According to PBE, the (110) surface of rock-salt HfC (Fm-3m) (9.9 Å film) has a DOS near E_F (about ±0.2 eV) of 0.305 states/eV per atom. At the r2SCAN level, the (100) surface plane of orthorhombic NiPdCoSi6 (Imm2) (3.8 Å thick layer) (remark: doubtful) shows a DOS near E_F (about ±0.2 eV) of 0.283 states/eV per atom. According to PBE, TiNbSi4 (Amm2) has a DOS near E_F (about ±0.2 eV) of 0.413 states/eV per atom. At the r2SCAN level, the (10-10) surface of Pd6GeSi2 (P-62m) (5.7 Å film) shows a DOS near E_F (about ±0.2 eV) of 0.289 states/eV per atom. At the rev-vdW-DF2 level, tetragonal Mo3Nb2 (I4/mmm) shows a DOS near E_F (about ±0.2 eV) of 0.547 states/eV per atom. At the PBE level, the (11-20) surface of TiTaC (P3m1) (10.7 Å film) shows a DOS near E_F (about ±0.2 eV) of 0.808 states/eV per atom. According to r2SCAN, the (100) surface plane of orthorhombic NiFe3P2 (Pmn21) (5.3 Å thick layer) has a DOS near E_F (about ±0.2 eV) of 0.629 states/eV per atom, a spin polarization ratio near the Fermi energy of -21.52 % and a largest atomic spin magnetic moment of 2.745 Bohr magnetons. According to PBEsol, the (110) surface plane of tetragonal InAu (P4/mmm) (10.4 Å thick layer) (remark: doubtful) has a DOS near E_F (about ±0.2 eV) of 0.291 states/eV per atom. At the PBEsol level, the (001) surface plane of C54 TiSi2 (Fddd) (8.5 Å thick layer) shows a DOS near E_F (about ±0.2 eV) of 0.740 states/eV per atom. According to PBE, orthorhombic Cu2CoTi (Pmmm) has a DOS near E_F (about ±0.2 eV) of 0.617 states/eV per atom, an average electron speed at the Fermi level of 3.176 10⁵ m/s, a spin polarization ratio near the Fermi energy of -19.23 % and a largest atomic spin magnetic moment of 0.618 Bohr magnetons. At the PBEsol level, the (100) surface of Pd2GeSi (Pmn21) (3.5 Å film) shows a DOS near E_F (about ±0.2 eV) of 0.511 states/eV per atom. At the PBEsol level, the (110) surface of rock-salt LaTe (Fm-3m) (6.8 Å film) (remark: doubtful) shows a DOS near E_F (about ±0.2 eV) of 0.633 states/eV per atom.